Calculated properties

1. orthorhombic Al4MnGd (space group Cmcm): r2SCAN mean E_vac for a set of vacancies 1.10 eV
2. cubic AuReNb6 (space group Pm-3): r2SCAN average volume per atom 17 Å3/atom
3. monoclinic InRbO (space group C2/m): r2SCAN+rVV10 formation energy -1.3 eV per atom
4. monoclinic MnAgO4 (space group P2_1/c): HSE06 calculated band gap 1.4 eV
5. monoclinic ZrSc4O (space group C2/c): r2SCAN net magnetic moment μ 0.0 μ_B/atom
6. orthorhombic K2EuWO8P (space group Ibca): r2SCAN mean linear thermal expansion coefficient at room temperature within the full quasi-harmonic approximation (r2SCAN) 12.7 ppm/°C, r²SCAN fraction of the positive part of CTE(300 K) compensated by modes with γ_i < 0 4 %
7. monoclinic HfPb2F8 (space group C2/m), (100) surface: r2SCAN surface energy 0.2 J/m^2
8. monoclinic MgAg2GeO4 (space group Pc): r2SCAN volumetric mass density 5.67 g/cc, E_hull (compound itself excluded from the hull) 39 meV/atom, atomisation energy per atom 4.32 eV per atom